First-principles data

V_S–N_S vacancy–substitution complex, coplanar, in isolated monolayer 2H-WS2 was studied in r2SCAN+rVV10 (remark: a lower bound, as the guest's own compounds aren't counted; not checked against measurements), where its formation energy when neutral (W-rich, with N from N2 gas) equals 2.17 eV and its formation energy when neutral (S-rich, with N from N2 gas) equals 4.72 eV.

interstitial vanadium inside the layer in free-standing monolayer 2H-MoSe2 was studied in HSE (remark: a hybrid suits the metal reservoir poorly; not checked against measurements), where its formation energy when neutral (from bcc V) equals 2.30 eV.

a vacancy of Sb beside a vacancy of Sb in free-standing monolayer antimonene (buckled honeycomb) was studied in r2SCAN+rVV10 (remark: depends on the cell's size; not checked against measurements), where its formation energy when neutral (from solid Sb) equals 1.78 eV and its formation energy when neutral (with Sb from the monolayer itself) equals 2.16 eV.

Mo-site Sn in free-standing 2H-MoS2 single layer was studied in rev-vdW-DF2 (remark: not checked against measurements), where its formation energy when neutral (from α-Sn and bcc Mo) equals 5.36 eV.

Within rev-vdW-DF2, selenium adatom on free-standing monolayer hexagonal BN (remark: not checked against measurements) is found to have a formation energy when neutral (from solid Se) of 2.17 eV.

WSe2 (2H, freestanding monolayer, 4% biaxial tension) with Nb in place of one W atom was studied in r2SCAN+rVV10 (remark: a lower bound, as the guest's own compounds aren't counted; not checked against measurements), where its formation energy when neutral (W-rich, with Nb from bcc Nb) equals -1.37 eV and its formation energy when neutral (Se-rich, with Nb from bcc Nb) equals -2.85 eV.

Within rev-vdW-DF2, P substitutional at the Se site of freestanding single-layer 1T-SnSe2 (remark: not checked against measurements) is found to have a formation energy when neutral (from black P and solid Se) of 1.94 eV.

Mo-site Ti in free-standing 2H-MoTe2 single layer was studied in HSE (remark: a lower bound, as the guest's own compounds aren't counted; not checked against measurements), where its formation energy when neutral (Mo-rich, with Ti from hcp Ti) equals -0.57 eV and its formation energy when neutral (Te-rich, with Ti from hcp Ti) equals -1.57 eV.

Within rev-vdW-DF2, C_S substitutional impurity in free-standing monolayer SnS with a puckered honeycomb lattice (remark: not checked against measurements) is found to have a formation energy when neutral (from graphite and α-S) of 4.54 eV.

Hf substitutional at the Zr site of freestanding single-layer 1T-ZrSe2 was studied in r2SCAN+rVV10 (remark: not checked against measurements), where its formation energy when neutral (from hcp Hf and hcp Zr) equals 0.09 eV.

Cd_Ga defect in a free-standing GaSe monolayer was studied in rev-vdW-DF2 (remark: a lower bound, as the guest's own compounds aren't counted; not checked against measurements), where its formation energy when neutral (Ga-rich, with Cd from hcp Cd) equals 1.16 eV and its formation energy when neutral (Se-rich, with Cd from hcp Cd) equals 0.10 eV.

Ga_int inside the layer in free-standing GaS monolayer was studied in rev-vdW-DF2 (remark: the same atoms are lower as another defect; not checked against measurements), where its formation energy when neutral (from solid Ga) equals 3.10 eV, its formation energy when neutral (Ga-rich) equals 3.10 eV and its formation energy when neutral (S-rich) equals 4.38 eV.

Within HSE, O2_S substitutional complex in monolayer 1T-HfS2 without substrate (remark: a lower bound, as the guest's own compounds aren't counted; not checked against measurements) is found to have a formation energy when neutral (Hf-rich, with O from O2 gas) of -5.94 eV and a formation energy when neutral (S-rich, with O from O2 gas) of -3.28 eV.

the in-layer Ti interstitial defect in free-standing ML 1T-PtSe2 was studied in r2SCAN+rVV10 (remark: not checked against measurements), where its formation energy when neutral (from hcp Ti) equals -0.83 eV.

a missing Ge atom in free-standing puckered monolayer GeSe was studied in rev-vdW-DF2 (remark: not checked against measurements), where its formation energy when neutral (from diamond-structure Ge) equals 0.97 eV, its formation energy when neutral (Ge-rich) equals 0.97 eV and its formation energy when neutral (Se-rich) equals 0.68 eV.

an adatom of Pt on free-standing monolayer phosphorene was studied in r2SCAN+rVV10 (remark: not checked against measurements), where its formation energy when neutral (from fcc Pt) equals 0.98 eV.

Within r2SCAN+rVV10, Ge on Sn's site in free-standing monolayer SnO (remark: not checked against measurements) is found to have a formation energy when neutral (from diamond-structure Ge and α-Sn) of 0.54 eV.

C_In defect in a free-standing InSe monolayer was studied in rev-vdW-DF2 (remark: a lower bound, as the guest's own compounds aren't counted; not checked against measurements), where its formation energy when neutral (In-rich, with C from graphite) equals 4.86 eV and its formation energy when neutral (Se-rich, with C from graphite) equals 3.98 eV.

Ge on Sn's site in free-standing monolayer 1T-SnS2 was studied in HSE (remark: not checked against measurements), where its formation energy when neutral (from diamond-structure Ge and α-Sn) equals 0.81 eV.

Within HSE, N at the Se site of a free-standing 2H-phase Janus MoSSe monolayer (remark: not checked against measurements) is found to have a formation energy when neutral (from N2 gas and solid Se) of 1.75 eV.

Zr on Cl's site in free-standing monolayer ZrNCl (β) was studied in rev-vdW-DF2 (remark: depends on the cell's size; not checked against measurements), where its formation energy when neutral (from hcp Zr and Cl2 gas) equals 6.08 eV.

monolayer penta-PdSe2 (free-standing) containing C_Se was studied in r2SCAN+rVV10 (remark: a lower bound, as the guest's own compounds aren't counted; not checked against measurements), where its formation energy when neutral (Se-rich, with C from graphite) equals 3.24 eV and its formation energy when neutral (Pd-rich, with C from graphite) equals 2.99 eV.